Computed values

Compound; Case; Functional; Remark; IIR per cell (E ⊥ surface) [km/mol]
otherwise H-covered Si(001)-2×1; band of the symmetric Ge-H stretch of GeH3 bonded to Si (2 modes per cell) at the reacting site after the step Ge2H6(g) → GeH3* + GeH3* (at the two atoms of one dimer (bare Si and bare Si)), 2.4 nm² cell; DFT-PBEsol; "not checked against measurements; the product may have lower forms"; 44
amorphous SiO2 with a surface OH density of 4.1 nm⁻²; band of the antisymmetric C-H stretch of CH3 bonded to C (5 modes per cell) at the reacting site before the step O-H* + O-Hf(NEtMe)3* → (O)2Hf(NEtMe)2* + HNEtMe (earlier: Hf(NEtMe)4 binds at O-H and loses NEtMe as HNEtMe), 1.5 nm² supercell; DFT-PBEsol; "not checked against measurements; one small patch, and a learned potential made the glass"; 19
NH2/NH-terminated β-Si3N4(0001) (6.0 NH2 nm⁻², 6.0 NH nm⁻²); band of the umbrella of CH3 bonded to Si (2 modes per cell) at the reacting site after the step N-H* + SiMe2(NMe2)2 → N-SiMe2(NMe2)* + HNMe2, 1.5 nm² supercell; DFT-PBEsol; "not checked against measurements; the product may have lower forms"; 11
hydroxylated α-Al2O3(0001) surface with 15.3 bridging OH groups per nm²; band of the bend of OH bonded to two Al (one mode per cell) at the reacting site after the step O-MoF5* + H2O → O-MoF4(OH)* + HF (earlier: MoF6 binds at O-H and loses F as HF), 1.4 nm² supercell; rev-vdW-DF2; "not checked against measurements; the product may have lower forms; less sure, as it couples to atoms that were held"; 4.0
AlN(10-10), with one NH2 on each top Al and one H on each top N; "band of the antisymmetric C-H stretch of CH3 bonded to N (mixed with the C-H stretch of CH3 bonded to N; the lower in wavenumber of 2 such; 5 modes per cell) at the reacting site after the step N-H* + Hf(NMe2)4 → N-Hf(NMe2)3* + HNMe2, 0.9 nm² cell"; DFT-PBEsol; "not checked against measurements; the product may have lower forms"; 84